CuF [Fm-3m]; LDA (VWN); density of states within about 0.2 eV of the Fermi energy 1.064 states/eV per atom; Fermi-surface average of vF 1.579 10⁵ m/s